First-principles data

Task: estimate the DFT-PBEsol result for a (110)-oriented half-Heusler TiNiSi surface (5.9 Å slab).
Answer: average nearest-neighbor distance 2.320 Å, film thickness t from the outermost nuclear positions 3.911 Å and shortest nearest-neighbor distance 2.300 Å

Q: What does DFT-PBEsol give for the (11-20) surface plane of cadmium mercury telluride CdHgTe2 [R3m, No. 160] (4.6 Å slab)?
A: The average nearest-neighbor distance is 2.743 Å, the film thickness t from the outermost nuclear positions is 2.838 Å and the shortest nearest-neighbor distance is 2.741 Å.

Q: What does DFT-PBE give for the (110) surface of rock-salt PbSe [Fm-3m] (19.8 Å film)?
A: The average nearest-neighbor distance is 2.984 Å, the film thickness t from the outermost nuclear positions is 17.50 Å and the shortest nearest-neighbor distance is 2.905 Å.

Q: What does DFT-r2SCAN give for the (001) surface of WMo2Si6 [C222] (19.7 Å film)?
A: The average nearest-neighbor distance is 2.521 Å, the film thickness t from the outermost nuclear positions is 17.65 Å and the shortest nearest-neighbor distance is 2.431 Å.

Q: What does DFT-PBEsol give for a (110) film of LiI (about 10 Å thick, with Ag for the outermost Li)?
A: The average nearest-neighbor distance is 2.875 Å, the vertical distance between the top and bottom atoms is 8.608 Å and the nearest-neighbor distance between a substituted site and the rest of the film is 2.828 Å.

Q: What does DFT-PBE give for the (100) surface plane of strontium cadmium silicide SrCdSi3 [I4mm, No. 107] (7.0 Å slab)?
A: The average nearest-neighbor distance is 2.670 Å, the film thickness t from the outermost nuclear positions is 4.765 Å and the shortest nearest-neighbor distance is 2.427 Å.

Task: estimate the DFT-PBEsol result for the (001) surface plane of NaPF6 (sodium hexafluorophosphate) [Fm-3m, No. 225] (11.7 Å slab).
Answer: average nearest-neighbor distance 1.703 Å, film thickness t from the outermost nuclear positions 11.18 Å and shortest nearest-neighbor distance 1.597 Å

Q: What does DFT-PBEsol give for the (010) surface plane of indium gallium aluminum phosphide In2Ga2AlP5 [Cm, No. 8] (7.9 Å slab)?
A: The average nearest-neighbor distance is 2.373 Å, the film thickness t from the outermost nuclear positions is 6.647 Å and the shortest nearest-neighbor distance is 2.315 Å.

Task: estimate the DFT-PBEsol result for the (010) surface plane of cadmium mercury telluride CdHg2Te3 [Imm2, No. 44] (6.9 Å slab).
Answer: average nearest-neighbor distance 2.773 Å, film thickness t from the outermost nuclear positions 4.961 Å and shortest nearest-neighbor distance 2.758 Å

Task: estimate the DFT-PBEsol result for the (001) surface plane of magnesium zinc oxide MgZn2O3 [Immm, No. 71] (9.0 Å slab).
Answer: average nearest-neighbor distance 2.050 Å, film thickness t from the outermost nuclear positions 7.355 Å and shortest nearest-neighbor distance 2.011 Å

Q: What does PBE+D3(BJ) give for an isolated sheet of Ca2CuO2Br2 [I4/mmm, No. 139] (1L nanosheet)?
A: The average nearest-neighbor distance is 2.391 Å, the vertical distance between the top and bottom atoms is 6.020 Å and the lattice constant a is 3.846 Å.

Task: estimate the DFT-r2SCAN result for the (100) surface plane of strontium palladium phosphide SrPd2P2 [I4/mmm, No. 139] (4.2 Å slab).
Answer: average nearest-neighbor distance 2.435 Å, film thickness t from the outermost nuclear positions 2.486 Å and shortest nearest-neighbor distance 2.241 Å

Q: What does DFT-PBEsol give for the (010) surface of CrFeB2 [Pmc21] (8.1 Å film)?
A: The average nearest-neighbor distance is 1.918 Å, the film thickness t from the outermost nuclear positions is 6.993 Å and the shortest nearest-neighbor distance is 1.681 Å.

Q: What does DFT-PBEsol give for a (001)-oriented tetragonal zinc diphosphide surface (13.8 Å slab)?
A: The average nearest-neighbor distance is 2.223 Å, the film thickness t from the outermost nuclear positions is 11.98 Å and the shortest nearest-neighbor distance is 2.171 Å.

Q: What does DFT-PBEsol give for a (111) surface slab of intermetallic Fe3Pt (around 11 angstroms thick, outermost iron swapped out for ruthenium)?
A: The average nearest-neighbor distance is 2.531 Å, the vertical distance between the top and bottom atoms is 8.666 Å and the nearest-neighbor distance between a substituted site and the rest of the film is 2.507 Å.

Q: What does PBE+D3(BJ) give for an isolated sheet of Sn2NBr [Pmn21, No. 31] (1L nanosheet)?
A: The average nearest-neighbor distance is 2.386 Å, the vertical distance between the top and bottom atoms is 8.610 Å, the lattice constant a is 3.642 Å and the b-axis lattice constant is 4.602 Å.